{"formula": "Ba2CaSnTe4", "sg": "P2/m", "case": "neutral tellurium vacancy (next to 3 Ba, 2 Ca and 1 Sn), 32-atom cell, chemical potentials of the pure elements", "xc": "optB88-vdW", "remark": "doubtful: it includes the strain energy of another functional's geometry", "defect formation energy [eV]": 3.66}
{"formula": "Ir7NiSn3Ge", "sg": "Cm", "xc": "SevenNet-l3i5 (machine-learned potential)", "transverse speed of sound in a polycrystal [km/s]": 1.676, "elastic Debye temperature [K]": 224.6}
{"formula": "ZrO2", "sg": "P4_2/nmc", "case": "platinum substitutional on zirconium, 1 of 16 replaced", "xc": "HSE06", "calculated widest gap near the Fermi level [eV]": 4.099, "calculated gap between filled and empty levels [eV]": 4.099, "experiment": "undoped ZrO2 (tetragonal, P42/nmc): band gap 5.8 eV"}
{"formula": "InGa4AlP6", "sg": "C2", "case": "mercury substitutional on gallium (site 1 of 4), 1 of 12 replaced", "xc": "vdW-DF2", "calculated widest gap near the Fermi level [eV]": 0.473, "calculated gap between filled and empty levels [eV]": 0.000}
{"formula": "WC-type HfS(11-20) surface", "sg": "P-6m2", "case": "thickness t = 6.7 Å", "xc": "PBEsol", "work function [eV]": 3.67}
{"formula": "Au5Ag5Sn2", "sg": "C2/m", "xc": "SOGGA11", "density of states within about 0.4 eV of the Fermi level [states/eV per atom]": 0.284}
{"formula": "LaCoGe2(001) surface", "sg": "Cmcm", "case": "thickness t = 8.4 Å", "xc": "HISS", "density of states within about 0.2 eV of the Fermi level [states/eV per atom]": 0.417}
{"formula": "La2GaAl5", "sg": "Amm2", "case": "(010) surface, 6.6 Å film", "xc": "N12", "work function [eV]": 3.09}
{"formula": "Na2Cu2ZrS4", "sg": "C2/m", "xc": "PBEsol", "volume [Å³/atom]": 18.0}
{"formula": "NbCoAl", "sg": "I4mm", "case": "titanium substitutional on niobium, 1 of 9 replaced", "xc": "PBEsol", "density of states within about 0.4 eV of the Fermi level [states/eV per atom]": 0.864, "net spin moment of the cell [μB]": 0.000, "largest spin moment on one atom [μB]": 0.000}
{"formula": "RhPd(11-20) surface", "sg": "P3m1", "case": "thickness t = 6.8 Å", "xc": "rev-vdW-DF2", "work function [eV]": 4.98}
{"formula": "Ta3TiC3Si", "sg": "Cm", "case": "neutral carbon vacancy (next to 3 Ta and 2 Ti), 24 atoms per supercell", "xc": "HSE06", "density of states within about 0.4 eV of the Fermi level [states/eV per atom]": 0.284}
{"formula": "CaSn2Bi2", "sg": "R-3m", "xc": "PET-OMat-S (machine-learned potential)", "shear modulus (Hill average) [GPa]": 18.78, "Young's modulus (Hill average) [GPa]": 47.46, "elastic constant C11 [GPa]": 65.83, "elastic constant C12 [GPa]": 20.66, "elastic constant C13 [GPa]": 23.70, "elastic constant C33 [GPa]": 40.42}
{"formula": "Ti4O5", "sg": "I4/m", "case": "cadmium substitutional on titanium, 1 of 16 replaced", "xc": "r2SCAN+SOC", "remark": "doubtful: it includes the strain energy of another functional's geometry", "substitution energy [eV]": 4.19}
{"formula": "ZrAg5", "sg": "P4/mmm", "case": "Cd substituting for Ag (site 3 of 3), 1 in 20", "xc": "HISS", "density of states within about 0.4 eV of the Fermi level [states/eV per atom]": 0.443}
{"formula": "RbAgInCl6", "sg": "C2", "xc": "r2SCAN", "energy of formation [eV/atom]": -1.29}